compound; space group; theory; magnetic moment [μB per atom]
Cd24Zn7MnO32; No. 8; r2SCAN; 0.0